Simulation summary

WNiSi, film, in (001) orientation,, slab thickness of about 10 Å, surface indexed in the ordered cell
functional: LDA
work function Φ: 4.56 eV

MgIn8(001) (I4/mmm, No. 139), 4.9 Å thick film
functional: r²SCAN
remark: doubtful
work function Φ: 4.26 eV